DFT results

Pb₂HfTiO₆ (R3m, rhombohedral) by r2SCAN (remark: doubtful) => shortest distance from Pb to another atom 2.478 Å
Pb₂SSe (C2/m, monoclinic) by PBEsol => shortest distance from Pb to another atom 2.962 Å
PbSnS₂ (C2/m, monoclinic) by rev-vdW-DF2 => shortest distance from Pb to another atom 2.948 Å
CaPbNb2O6 (P4mm) by PBEsol (remark: doubtful) => shortest distance from Pb to another atom 2.700 Å